Computed values

With DFT (PBEsol), we obtain for antipolar Pbca-HfO2 with 6.25% of the host cations replaced by aluminum and 6.25% by tantalum (ε_xx = ε_yy = +2% referred to the polar phase's (001) plane, this phase's own lowest-energy orientation, one SQS realization, Hf28Al2Ta2O64) (remark: not checked against measurements) an energy relative to the monoclinic film of 94.8 meV per formula unit.